Calculated properties

Within vdW-DF3-opt2, the rubidium zinc oxide Rb2Zn2O3 (C2/m, #12) is found to have a ΔEf of -1.49 eV/atom.